Q: What does r²SCAN give for TaNbN (space group Cm, monoclinic)?
A: The avg. distance from Nb to its 3 NNs is 2.167 Å.

Task: estimate the GGA-PBEsol result for HfNbC (space group Cm, monoclinic).
Answer: avg. distance from Nb to its 3 NNs 2.187 Å and avg. distance from Hf to its 3 NNs 2.254 Å